Mo3O8 (Cmmm, #65), gap: HSE06, wavelength: 285, period: 100, width: 30, height: 150 / Meep, on r2SCAN / wire-grid extinction ratio at 285 nm 33.1 dB / wire-grid transmittance at 285 nm 52 %